Computed values

When an O atom (bonded to 2 In and 1 Ga; 3.98 Å from the defect) at interstitial H (charge +1; as a hydroxyl; nearest metals Ga at 2.3 Å, In at 2.7 Å, In at 2.8 Å, Ga at 2.8 Å and In at 3.0 Å) in amorphous form of InGaZnO4 is calculated with r2SCAN (remark: such values missed their lab check; a learned potential made the glass; the sign means little, as η is near 1), the quadrupole coupling C_Q of ¹⁷O is 3.71 MHz and the field-gradient asymmetry η is 0.97. When O on N's site in β-Si3N4 (space group P63/m) (on the N site with 3 Si neighbours at a mean 1.73 Å, net spin 1 μB at charge 0 and 0 μB at charge -1) is calculated with r2SCAN + one-dimensional multiphonon theory with HSE06 coupling (remark: one charge is never the lowest (negative U); from an extrapolated curve; other routes probably dominate; such values missed their lab check badly, and real capture can be far faster), the direct multiphonon capture cross-section at 300 K (hole capture at charge -1) is 2.4e-20 cm². We ran r2SCAN+rVV10 on layered hexagonal (held flat) GaN with Y on 4.17% of the cation sites (stress-free, one quasi-random Ga46Y2N48 cell) (remark: not checked against measurements) and found that its energy relative to the wurtzite phase is 454.6 meV per formula unit. We ran scalar-relativistic ωB97M-V on an isolated pair of neutral V and La atoms (lowest electronic state found, spin-unrestricted) (remark: unlike r2SCAN's) and found that its net number of unpaired spins (1.3 Å apart) is 2, its net number of unpaired spins (1.4 Å apart) is 2, its net number of unpaired spins (1.5 Å apart) is 2, its net number of unpaired spins (1.6 Å apart) is 2 and its net number of unpaired spins (1.8 Å apart) is 2. When the reaction Ir(acac)2* → Ir(acac)* + acac* on Ir(111) (acac: acetylacetonate) is calculated with RPBE//rev-vdW-DF2 (remark: this method puts whole depositions too far uphill), the reaction energy (each species adsorbed separately) is -0.38 eV. When methoxo(methyl)bis(methylcyclopentadienyl)hafnium adsorbed on a full inhibitor layer of butylphosphonic acid (bound by BuPO3H2 + OH* → PC4H10O3* + H2O; 3.4 per nm²), less one molecule per cell, on amorphous SiO2 with 4.1 OH per nm² (1.45 nm² cell, gas at 10 Pa) is calculated with transition-state theory on optB88-vdW//r2SCAN+rVV10 (remark: not checked against measurements; a better pose may have been missed; one patch of a glass that a learned potential made; the slab has a lower form; with estimated vibrations), the log10 of the equilibrium fractional coverage by the intact molecule, ignoring reactions (250 °C) is -3.4. We ran PBEsol ΔSCF on r2SCAN+rVV10 geometries on a surface Mo atom (bonded to H and 10 Mo; level with the adsorbate-free surface's top heavy atom; one of 2 alike) beside reacted HexSH (split into C6H13S (on Mo) and H (on Mo)) on pristine molybdenum (110) substrate (coverage 0.89 per nm²) (remark: its lab check passed, but had no case like this; other products may be lower) and found that its core-level Mo 3d5/2 binding energy (from the Fermi level, calibrated to one measured line) is 227.72 eV and its core-level Mo 3d5/2 binding-energy shift (relative to the substrate's own line) is -0.18 eV. We ran ωB97M-V//ωB97X-D3(BJ) on the electron-attachment-induced fragmentation of vapor-phase OsF2 into OsF⁻ and neutral F (remark: not checked against measurements) and found that its thermochemical threshold energy at 0 K is 3.56 eV.